BiPtSe (space group #198); r²SCAN; bulk modulus: 101 GPa
ScRuGe (space group #189); r²SCAN; bulk modulus: 160 GPa